Calculated properties

formula; symmetry; system; theory; remark; formation energy [eV per atom]
Si3Ge7; I-4m2; -; PET-OMat-S (machine-learned potential); -; 0.0
Cu4ZrCd; F-43m; -; GGA-PBEsol; -; -0.2
PtTaSe4; P-3m1; P-3m1 order with 50% unlike pairs; HSE06+D3(BJ); doubtful: it includes the strain energy of another functional's geometry; -0.5
Ni4MnY2P3; P-4m2; -; HSE; doubtful: it includes the strain energy of another functional's geometry; -1.0
Mn3KO6; C2/m; -; GGA-PBEsol; -; -1.9
MgCaF4; Cmcm; -; GGA-PBEsol; -; -3.6
VTa7C4; Pm; -; GGA-PBEsol; -; -0.6
Ge4STe3; R3m; -; LDA; doubtful: it includes the strain energy of another functional's geometry; -0.1
MnPbBaO4; I4mm; -; LDA; doubtful: it includes the strain energy of another functional's geometry; -2.3
SnAg2Rb2Se4; C222; -; LDA; doubtful: it includes the strain energy of another functional's geometry; -0.5
Cu2Fe5V; I4/mmm; -; GGA-PBEsol; doubtful; 0.1
PbSi3C2Ge2; P-4m2; -; GGA-PBEsol; -; 0.1
InLaCa2S4; Imma; Imma order with 46% unlike pairs; TM; doubtful: it includes the strain energy of another functional's geometry; -1.8
AuNaCaGeS4; C2; -; AM05; doubtful: it includes the strain energy of another functional's geometry; -0.8
MoNbTe4; -; freestanding sheet; r²SCAN; -; -0.4
PdPt4FeSb; P4/mmm; -; r²SCAN; -; -0.3
HfSn3SSe7; Cm; -; r²SCAN+rVV10; -; -0.7
PbCd3S2Te2; Pm; -; rSCAN; doubtful: it includes the strain energy of another functional's geometry; -0.5
InAuSc; P-62m; -; HSE; -; -0.7
Mg3Cd3Se2Te4; Cm; -; r²SCAN; -; -0.9
TiSnTaS6; P3m1; -; rVV10; -; -1.0
NiVGe; P-6m2; -; SevenNet-l3i5 (machine-learned potential); -; -0.3
BaAu5; P6/mmm; -; r²SCAN; -; -0.4
Ga6PtCa; P4/mmm; -; GGA-PBEsol; -; -0.5
Rb2Cu2STe; Amm2; -; GGA-PBEsol; -; -0.6
RaIrPtSe6; P312; -; r²SCAN; -; -0.5
Mn2InAl; P4/mmm; -; RPA@PBEsol; doubtful: it includes the strain energy of another functional's geometry; 0.0
pyrochlore Ta2Pb2O7; -; -; MACE-MPA-0 (machine-learned potential); -; -2.4
CuCo4; R-3m; -; r²SCAN; -; 0.0
NOCl; Pnma; -; HSE06+D3(BJ); -; 0.0
Cu2Ni7; P-62m; -; r²SCAN; doubtful; 0.1
Sn2GePb5; Imm2; -; r²SCAN+SOC; -; 0.2